With r2SCAN ΔSCF on HSE06 geometries, we obtain for a Si atom (bonded to 3 O at 1.62 to 1.65 Å and 1 Si at 2.49 Å; 1.3 Å from the defect's centre; 3.8 Å into the amorphous SiO2 from the interface) at an O vacancy (charge 0; 3.9 Å into the amorphous SiO2 from the interface) in a stack of SiO2 on 4H-SiC(11-20) (remark: atoms' shifts narrowly missed their lab check; one small model of the interface; the frozen core made Si's shifts 12% too large in test molecules) a Si 2p core-level shift relative to the same atom in the defect-free structure of -0.63 eV.